Formula; Symmetry; Theory; Bulk elastic modulus [GPa]
monoclinic Cd2Cu4Ge2SeSTe6; Cm; MACE-MPA-0 (machine-learned potential); 44
orthorhombic GaNi2AgF8; Cmmm; DFT-PBEsol; 106